Simulation summary

At the DFT-PBE level, CaMg2PBi (P3m1) shows a formation energy of -0.71 eV/atom.